Computed values

MoPtPdNi (space group P4mm, #99) | EAM (force field) (remark: doubtful: it relaxed to a cell whose proportions differ from the given one's by over 8%) | shear modulus (Hill average) 39.57 GPa | Young's modulus (Hill average) 109.8 GPa | elastic constant C11 197.8 GPa | elastic constant C12 120.3 GPa | elastic constant C13 162.4 GPa | elastic constant C33 197.6 GPa
LaRuSn3 (space group I4mm) | PET-OMat-S (machine-learned potential) | shear modulus (Hill average) 24.07 GPa | Young's modulus (Hill average) 65.01 GPa | elastic constant C11 102.4 GPa | elastic constant C12 50.86 GPa | elastic constant C13 58.95 GPa | elastic constant C33 110.9 GPa